| Formula | Space group | Case | Functional | Remark | Result |
|---|---|---|---|---|---|
| La₃SbS₆ | Cmc2₁, #36 | F_S center, 8b lattice site, (x, y, z) = (0.16, 0.02, 0.29), growth limit where this defect forms most easily | r2SCAN+rVV10 with HSE06 band edges | further charges may be stable | formation energy in the +1 charge state with the Fermi level at the valence band maximum 0.19 eV |
| barium zinc fluoride (1 1 0) surface | Cmc2₁, #36 | terminated by F over Ba | DFT-r2SCAN | - | displacement of surface fluorine atoms away from the middle of the slab -0.19 angstrom |
| rock-salt SnSb | Fm-3m | (100) surface, ending in SnSb over SnSb | r2SCAN+rVV10 | - | E_vac − EF 4.4 eV |
| LuWO₄ (1 1 1̄) surface | P2/c, #13 | terminated by O over 2 O, from the bulk band edges | r2SCAN+U | - | electron affinity χ 3.6 eV |
| gallium phosphide | - | diffusion of interstitial manganese, q = +2, unpaired electrons: 5 | DFT-HSE06 | - | energy barrier for migration in three dimensions 0.97 eV |
| As₂Te₃O₁₁ | P1̄, #2 | - | r2SCAN+rVV10 | - | electron affinity of the monolayer 2.81 eV; geometric thickness of one layer (without vdW radii) 2.41 angstrom; d_interlayer (bulk) 4.86 angstrom; minimum interatomic separation between neighbouring layers 2.86 angstrom |
| Y₃VO₅(OH)₃ (1 2 1̄) surface | P2₁/m, #11 | terminated by H (out of O₃H₂) over OH, O₃H (out of O₃H₂) and VO, from the bulk band edges | DFT-HSE06 | - | electron affinity χ 1.4 eV |
| delafossite AgAlO2 | R-3m | O vacancy | DFT-HSE06 | further charges may be stable | (1+/2+) defect level above the top of the valence band 1.02 eV; (1+/2+) defect level below the bottom of the conduction band 1.78 eV; (0/1+) defect level above the top of the valence band 1.59 eV; (0/1+) defect level below the bottom of the conduction band 1.21 eV |
| LaScPt2Si2 | P-3m1 | (10-12) surface, ending in Si over Pt | DFT-r2SCAN | - | specific surface energy 1.3 J m⁻² |
| Sr₄Ti₅Si₄O₂₂ (0 1 0) surface | C2/m, #12 | terminated by half a plane of Ti₂O₁₂ over Sr₄Ti₃Si₄O₁₀ | DFT-r2SCAN | - | specific surface energy 1.3 J m⁻² |
| AgZn2GaO4 | I-42m | Al on Zn's site | r2SCAN with HSE06 band edges | further charges may be stable | (0/1+) defect level above the top of the valence band 1.62 eV; (0/1+) defect level below the bottom of the conduction band 0.03 eV |
| Bi3SbO7 | P-1 | interstitial O | r2SCAN with HSE06 band edges | further charges may be stable | (2−/0) defect level above the top of the valence band 1.15 eV; (2−/0) defect level below the bottom of the conduction band 2.38 eV |
| SmCoIn₅ (1 0 0) surface | P4/mmm, #123 | terminated by SmCoIn₂ over 3 In | DFT-r2SCAN | - | E_vac − EF 4.0 eV |
| BaCa₅Te₆ | C2/m, #12 | La_Ca center, 4g site at (0, 0.33, 0) | DD-RSH-CAM | further charges may be stable | (0/1+) defect level above the top of the valence band 2.42 eV; (0/1+) defect level below the bottom of the conduction band 0.26 eV |
| GdCoSi₂ (0 0 1) surface | Cmcm, #63 | terminated by GdCoSi₂ over GdCoSi₂ | DFT-r2SCAN | - | tensile surface stress τ averaged over in-plane directions 1.7 N/m |
| wurtsalt ZnZrN₂ | - | Li_Zn center, μi fixed by the host's decomposition phases | r2SCAN with HSE06 band edges | - | defect formation energy at mid-gap 0.69 eV |
| Ag2W2O7 | P-1 | neutral O vacancy, site 2i at 0.34 0.23 0.51, O-rich | DFT-r2SCAN | - | unrelaxed defect formation energy 5.35 eV; ΔM_tot 0.0 μB |
| baddeleyite-type hafnia | - | (Ca_Hf + Si_Hf) complex | DFT-HSE06 | the host may rearrange around Ca_Hf–Si_Hf(0) | metastable (1−/0) defect level above the top of the valence band 1.79 eV; metastable (1−/0) defect level below the bottom of the conduction band 3.90 eV |
| MgTiCo4 | F-43m | (111) surface, ending in Mg over Co | DFT-r2SCAN | - | E_vac − EF 3.9 eV |
| CaAl₆(SO₄)₄(OH)₁₂ | R3̄m, #166 | - | r2SCAN+rVV10 | - | energy per unit area required to peel a layer from the bulk 52.3 meV/Å^2; E_exfol/atom 43 meV/atom; E_exf (unrelaxed layer) 79.0 meV/Å^2; IE (monolayer) 9.07 eV |
| barium digermanate | Cmce, #64 | V_Ba× center, under barium-rich conditions | DFT-r2SCAN | - | defect formation energy 9.8 eV |
| Ba₄B₂ON₄ (3 1 0) surface | Cmce, #64 | terminated by N over Ba, from the bulk band edges | DFT-HSE06 | - | electron affinity χ -1.0 eV |
| MgSi0.125Ge0.875P2 | I-42d | random alloy | DFT-HSE06 | - | calculated Eg (with SOC) 2.09 eV; calculated band gap bowing parameter 0.06 eV |
| TaTeS | P2₁/m, #11 | - | r2SCAN+rVV10 | - | calculated Eg (with SOC) 0.00 eV |
| ordered Cd₀.₂₅Zn₀.₇₅Se (1 0 0) surface | Amm2, #38 | terminated by Zn₂Se₂ over CdZnSe₂, from the bulk band edges | DFT-HSE06 | - | electron affinity χ 4.2 eV |
| TmN | Fm-3m | (100) surface, ending in TmN over TmN, from the bulk band edges | DFT-HSE06 | 4f levels left out | electron affinity χ 2.9 eV |
| Sr₄CaMn₂O₆S₂ | P4̄m2, #115 | V_Mn× center, under manganese-rich conditions | DFT-r2SCAN | - | unrelaxed defect formation energy 6.91 eV; ΔM_tot -7 μB |
| scandium fluoride (213̄0) surface | P6/mmm, #191 | terminated by half a plane of ScF over F, from the bulk band edges | DFT-r2SCAN | - | ionization potential 10.6 eV |
| NaZn(SO₄)F (1 3 0) surface | C2/c, #15 | terminated by 2 O over OF, from the bulk band edges | DFT-HSE06 | - | ionization potential 8.6 eV |
| Rb₂UO₂Cl₄·2H₂O (0 0 1) surface | P1̄, #2 | terminated by OH over ClH | DFT-r2SCAN | - | tensile surface stress τ averaged over in-plane directions 0.0 N/m |
| Ni₂Pt₃Zn (1 0 0) surface | P4/mmm, #123 | terminated by half a plane of Ni₂Zn over 3 Pt | DFT-r2SCAN | - | specific surface energy 2.0 J m⁻² |
| BiRu₂O₆ (0001) surface | P3̄1m, #162 | terminated by half a plane of Bi over 3 O | DFT-r2SCAN | - | specific surface energy 0.7 J m⁻² |